Computed values

## amorphous SiO2 with 4.1×10¹⁴ OH/cm², reaction OH* + toluidine → C7H8N* + H2O (toluidine = p-toluidine), 1.45 nm² supercell, gas pressure 10 Pa
transition-state theory on optB88-vdW//r2SCAN+rVV10 results
remark: r2SCAN+rVV10 missed its lab check on sticking probabilities; one patch of a glass that a learned potential made; the slab has a lower form
log10 of the site-normalised net rate (s⁻¹) at 150 °C, parallel reactions not considered: -7.9
log10 of the site-normalised net rate (s⁻¹) at 250 °C, parallel reactions not considered: -6.0
log10 of the site-normalised net rate (s⁻¹) at 350 °C, parallel reactions not considered: -5.4
log10 of the site-normalised net rate (s⁻¹) at 450 °C, parallel reactions not considered: -4.9

## bare W(110), reaction C4H10N* → C4H8 + NH2* at a full inhibitor layer of butylamine (bound by BuNH2 → C4H10N* + ½ H2; 6.1 per nm²), 1.48 nm² cell
transition-state theory on r2SCAN+rVV10 results
remark: this method missed its lab check on layers' densities and losses; the loss may only thin the layer; with estimated vibrations
log10 of the site-normalised net rate (s⁻¹) at 150 °C, parallel reactions not considered: -7.5
log10 of the site-normalised net rate (s⁻¹) at 250 °C, parallel reactions not considered: -3.6
log10 of the site-normalised net rate (s⁻¹) at 350 °C, parallel reactions not considered: -0.9
log10 of the site-normalised net rate (s⁻¹) at 450 °C, parallel reactions not considered: 1.0

## amorphous Al2O3 with 7.2 OH per nm², reaction Mo(CO)6 → Mo(CO)5* + CO at a full inhibitor layer of butylphosphonic acid (bound by BuPO3H2 + OH* → PC4H10O3* + H2O; 5.4 per nm²), less one molecule per cell,, 1.11 nm² cell, gas at 10 Pa
transition-state theory on optB88-vdW//r2SCAN+rVV10 results
remark: not checked against measurements; from a constrained structure, not a true saddle; one patch of a glass that a learned potential made; the final products' energy is unknown; the reference layer relaxed to a lower form; the slab has a lower form; with estimated vibrations
log10 of the site-normalised net rate (s⁻¹) at 150 °C, parallel reactions not considered: -53.1
log10 of the site-normalised net rate (s⁻¹) at 250 °C, parallel reactions not considered: -43.0
log10 of the site-normalised net rate (s⁻¹) at 350 °C, parallel reactions not considered: -36.1

## amorphous HfO2 with 6.7×10¹⁴ OH/cm², reaction O-H* + HfCp2Me2 → O-Hf(C5H5)2Me* + CH4 (HfCp2Me2 = bis(cyclopentadienyl)dimethylhafnium) at a full inhibitor layer of acetylacetone (enol) (bound by Hacac + OH* → C5H7O2* + H2O; 3.3 per nm²), less one molecule per cell,, 1.19 nm² supercell, gas pressure 10 Pa
transition-state theory on ωB97M-V//r2SCAN+rVV10 results
remark: not checked against measurements; a higher saddle may lie on the way; a spectator ligand has slipped on or left its metal; an unconfirmed saddle; one patch of a glass that a learned potential made; the separated products may be too high; with estimated vibrations
log10 of the site-normalised net rate (s⁻¹) at 150 °C, parallel reactions not considered: -25.1
log10 of the site-normalised net rate (s⁻¹) at 250 °C, parallel reactions not considered: -20.8
log10 of the site-normalised net rate (s⁻¹) at 350 °C, parallel reactions not considered: -17.9

## bare TiN(100), reaction MoCl5 → MoCl4* + Cl* at a full inhibitor layer of pivalic acid (bound by tBuCOOH → C5H9O2* + ½ H2; 3.9 per nm²), less one molecule per cell,, 1.78 nm² cell, gas at 10 Pa
transition-state theory on optB88-vdW//r2SCAN+rVV10 results
remark: not checked against measurements; a product has no bond to the surface, and might desorb; each molecule is taken to wait as the bound ion; the adsorbed precursor is ionized, so this holds only at about one per cell; the product can fall back, so it assumes a further step that takes 1 s; with estimated vibrations
log10 of the site-normalised net rate (s⁻¹) at 250 °C, parallel reactions not considered: 2.0
log10 of the site-normalised net rate (s⁻¹) at 400 °C, parallel reactions not considered: -1.1
log10 of the site-normalised net rate (s⁻¹) at 550 °C, parallel reactions not considered: -3.6

## clean Ru(0001), reaction CoCp(CO)2 → Co(C5H5)(CO)* + CO* (CoCp(CO)2 = dicarbonyl(cyclopentadienyl)cobalt) at a full inhibitor layer of (dimethylamino)trimethylsilane (bound by SiMe3(NMe2) → SiC5H14N* + ½ H2; 1.9 per nm²), less one molecule per cell,, 1.57 nm² supercell, gas pressure 10 Pa
transition-state theory on optB88-vdW//r2SCAN+rVV10 results
remark: not checked against measurements; its electronic state is in doubt; with estimated vibrations
log10 of the site-normalised net rate (s⁻¹) at 150 °C, parallel reactions not considered: 4.3
log10 of the site-normalised net rate (s⁻¹) at 250 °C, parallel reactions not considered: 4.2
log10 of the site-normalised net rate (s⁻¹) at 350 °C, parallel reactions not considered: 4.2

## amorphous Si3N4 with 4.3 NH2 and 4.3 NH per nm², reaction Hf(NMe2)4 → HfC8H24N4* (in which the surface's N-Si bond parts; Hf(NMe2)4 = tetrakis(dimethylamido)hafnium), 1.16 nm² cell, gas at 10 Pa
transition-state theory on HSE06-D3(BJ)//r2SCAN+rVV10 results
remark: r2SCAN+rVV10 missed its lab check on sticking probabilities; its edge-sharing tetrahedra may be unusually reactive; one patch of a glass that a learned potential made; other bonds change too; the adsorbed molecule has a nearly broken bond; the slab has a lower form; with estimated vibrations
log10 of the site-normalised net rate (s⁻¹) at 150 °C, parallel reactions not considered: -7.3
log10 of the site-normalised net rate (s⁻¹) at 250 °C, parallel reactions not considered: -7.2
log10 of the site-normalised net rate (s⁻¹) at 350 °C, parallel reactions not considered: -7.1
log10 of the site-normalised net rate (s⁻¹) at 450 °C, parallel reactions not considered: -7.0

## clean Mo(110), reaction HfCpCl3 → C5H4Cl3Hf* + H* (by C-H scission; HfCpCl3 = trichloro(cyclopentadienyl)hafnium), 1.12 nm² supercell, gas pressure 10 Pa
transition-state theory on r2SCAN+rVV10 results
remark: this method missed its lab check on sticking probabilities; a lower path may exist; assumes that the H is carried off; other bonds change too; the adsorbed molecule has a nearly broken bond; with estimated vibrations
log10 of the site-normalised net rate (s⁻¹) at 150 °C, parallel reactions not considered: 4.1
log10 of the site-normalised net rate (s⁻¹) at 250 °C, parallel reactions not considered: 4.1
log10 of the site-normalised net rate (s⁻¹) at 350 °C, parallel reactions not considered: 4.1
log10 of the site-normalised net rate (s⁻¹) at 450 °C, parallel reactions not considered: 4.0